compound; symmetry; case; functional; remark; magnetization M [Bohr magnetons per atom]
Co4Ga3Ge; P4/mmm, tetragonal; -0.5% uniaxial strain along [110]; r2SCAN; -; 0.30
Sc3Co2PdAg3Zn3; Imm2; -; PBEsol; -; 0.05
VBiTe; Pmn21, orthorhombic; -; PBEsol; not the ground state; 0.66
MnPd7; Fm-3m, cubic; on the lattice of MnFe7; HSE06; -; 0.86
Fe2Si; P-3m1; +0.5% biaxial strain in the (0001) plane; HISS; -; 1.69
Mn2InSbO6; R3; -; TASK; not the ground state; 1.00
TiCo4Au; F-43m, cubic; -; LDA; -; 0.74
Fe5Ir; C2/m, monoclinic; -; rVV10; -; 2.04